AgZn2AlTe4 in I-42m
functional: vdW-DF-cx
theoretical band gap: 1.0 eV

Mg₂PdAl in P4/mmm, -1.2% uniaxial strain along [100]
functional: DFT-HSE06
theoretical band gap: 0.0 eV

BaSrZrTaO₆ in P4/nmm
functional: DFT-HSE06
theoretical band gap: 0.0 eV

Sc₃CuSnSe₇ in P6₃
functional: CAM-B3LYP
theoretical band gap: 4.3 eV

SrCaSCl₂ in P2/m
functional: r2SCAN+rVV10
theoretical band gap: 4.0 eV

Ir₄AgGa₃ in P4/mmm
functional: SCAN+rVV10
theoretical band gap: 0.0 eV

C₁₄H₄S₁₂ in P1̄, +2.4% biaxial strain in the (010) plane
functional: N12-SX
theoretical band gap: 2.2 eV

In3As2Sb in Immm, +1% biaxial strain in the (001) plane
functional: DFT-HSE06
theoretical band gap: 0.0 eV

ordered InAs₀.₅P₀.₅ in P1
functional: PBE0@PBE
theoretical band gap: 1.4 eV

Ga10N8AsP in C222
functional: EV93
theoretical band gap: 0.0 eV

CdTe (cadmium telluride) in P4₂/mnm, +2.25% shear strain between [001] and [110]
functional: DFT-HSE06
theoretical band gap: 1.6 eV
measured: unstrained CdTe (phase not stated): band gap = 1.44 eV (298 K, one of two phases listed, phase not identified)

Hf₂ZrTi₃Sn₃ in Amm2
functional: optB88-vdW
theoretical band gap: 0.0 eV